First-principles data

Formula, Symmetry, Case, Functional, Remark, Surface energy relative to the bulk and H2 molecules [J/m²]
SnGe3 (110) surface, Imm2, "hydrogen-terminated film, 11.9 Å thick", r2SCAN meta-GGA, -, 0.433
SnGe (10-10) surface, P63mc, "hydrogen-terminated film, 11.2 Å thick", DFT (PBEsol), -, 0.369
Ge4Si (101) surface, I41/amd, "hydrogen-terminated film, 11.8 Å thick", DFT (PBEsol), -, 0.307
Sn2GeSi (10-10) surface, P-3m1, "hydrogen-terminated film, 7.3 Å thick", MACE-MPA-0 (machine-learned potential), -, 0.125
diamond cubic Si, Fd-3m, "(311) surface, 16.4 Å film, hydrogen-capped", r2SCAN meta-GGA, -, 0.397
SnGe5 (010) surface, P21/m, "hydrogen-terminated film, 4.1 Å thick", r2SCAN meta-GGA, -, 0.319
SnGe2 (001) surface, I41/amd, "hydrogen-terminated film, 9.0 Å thick", MACE-MPA-0 (machine-learned potential), -, 0.404
Ge2Si (001) surface, C2, "hydrogen-terminated film, 12.1 Å thick", SG4, doubtful: it includes the strain energy of another functional's geometry, 0.467
Ge-III (100) surface, -, "hydrogen-terminated film, 8.9 Å thick", optB88-vdW, doubtful: it includes the strain energy of another functional's geometry, 0.440
SiSn, P-3m1, "(10-10) surface, 14.7 Å film, hydrogen-capped", DFT (PBEsol), -, 0.287
SnGe4 (100) surface, I41/a, "hydrogen-terminated film, 9.2 Å thick", DFT (PBEsol), -, 0.423
Si3Ge2Sn (100) surface, I-4m2, "hydrogen-terminated film, 4.0 Å thick", r2SCAN meta-GGA, -, 0.231
SnGe4C (100) surface, I-4m2, "hydrogen-terminated film, 3.8 Å thick", DFT (PBEsol), -, -0.037
Sn3Ge4, C2/m, "(001) surface, 12.8 Å film, hydrogen-capped", HSE06 hybrid DFT, doubtful: it includes the strain energy of another functional's geometry, 0.444
Ge3Si (001) surface, P21/m, "hydrogen-terminated film, 13.0 Å thick", r2SCAN+rVV10, doubtful: it includes the strain energy of another functional's geometry, 0.422
SnGeSi4, I-4m2, "(100) surface, 6.0 Å film, hydrogen-capped", DFT (PBEsol), -, 0.215
SnSi2Ge3 (110) surface, C2/m, "hydrogen-terminated film, 7.9 Å thick", HSE06 hybrid DFT, doubtful: it includes the strain energy of another functional's geometry, 0.208
SnSiGe2 (010) surface, Pmc21, "hydrogen-terminated film, 14.2 Å thick", HSE06 hybrid DFT, doubtful: it includes the strain energy of another functional's geometry, 0.340
Sn2Si5 (001) surface, C2/m, "hydrogen-terminated film, 9.2 Å thick", DFT-LDA, doubtful: it includes the strain energy of another functional's geometry, 0.352
GeSi5 (010) surface, P21/m, "hydrogen-terminated film, 5.8 Å thick", DFT-LDA, doubtful: it includes the strain energy of another functional's geometry, 0.131
Ge5Si (110) surface, C2/m, "hydrogen-terminated film, 7.6 Å thick", DFT-LDA, doubtful: it includes the strain energy of another functional's geometry, 0.306
SiGe (010) surface, Cm, "hydrogen-terminated film, 5.9 Å thick", MACE-MPA-0 (machine-learned potential), -, 0.186
Ge3Si2C, I-4m2, "(100) surface, 5.5 Å film, hydrogen-capped", r2SCAN meta-GGA, -, -0.176
GeSi4 (001) surface, I41/amd, "hydrogen-terminated film, 13.7 Å thick", MS-B86bl, doubtful: it includes the strain energy of another functional's geometry, 0.496
alpha-Sn, Fd-3m, "(311) surface, 5.9 Å film, hydrogen-capped", PET-OMAD-S (machine-learned potential), -, 0.583
SnGe2Si2, C2/m, "(100) surface, 10.1 Å film, hydrogen-capped", MACE-MPA-0 (machine-learned potential), -, 0.184
Sn3Ge2Si, Cm, "(010) surface, 6.4 Å film, hydrogen-capped", r2SCAN meta-GGA, -, 0.385
Si2GeSn (010) surface, Fmm2, "hydrogen-terminated film, 9.7 Å thick", DFT (PBEsol), -, 0.287
Ge2Si3 (001) surface, C2/c, "hydrogen-terminated film, 9.3 Å thick", DFT (PBEsol), -, 0.306
SnGe4Si (100) surface, I-4m2, "hydrogen-terminated film, 8.2 Å thick", PET-OMat-S (machine-learned potential), -, 0.222